crystal  case  theory  remark  ¹¹⁵In NMR quadrupolar coupling parameter C_Q [MHz]  η_Q
amorphous InGaZnO4 of low density (5.24 g/cm³)  In atom (with a share of the trapped electrons; neighbours O at 2.12, 2.20, 2.30 and 2.44 Å; nearest metal Zn at 2.60 Å; 1.69 Å from the defect) at an O vacancy (charge 0; the missing O was bonded to 1 In, 1 Ga and 1 Zn; nearest metals Zn at 1.7 Å, In at 1.7 Å, Ga at 2.8 Å, In at 3.1 Å and Ga at 3.3 Å)  LAK on r2SCAN geometries  such values missed their lab check, which had only other elements; a learned potential made the glass; the sign means little, as η is near 1  287  0.92
a-In2O3  In atom (bonded to 4 O at 2.01 to 2.06 Å), defect-free, quenched sample 4  r2SCAN  such values missed their lab check, which had only other elements; a learned potential made the glass  101  0.57